| Crystal | Symmetry | Case | Method | Remark | ²⁹Si principal hyperfine coupling constant (smallest in magnitude) [MHz] | ²⁹Si A-tensor principal component of second-largest magnitude [MHz] | Largest-magnitude principal value of the ²⁹Si hyperfine tensor [MHz] |
|---|---|---|---|---|---|---|---|
| 4H-SiC | P6₃mc | Cu_Si, 4H polytype, charge +1, spin 1, on the hexagonal site of Si, about C1 symmetry, nucleus: Si with 4 C at 1.86 to 1.89 Å, 1.86 Å from the atom with the most spin | HSE06 | rough, as it's sensitive to the k-mesh; the isotropic part lacks core polarization | 7.80 | 9.41 | 9.89 |